{"formula": "TiVMn2S8", "sg": "No. 2", "xc": "r²SCAN+rVV10", "formation energy per atom [eV/atom]": -1.10}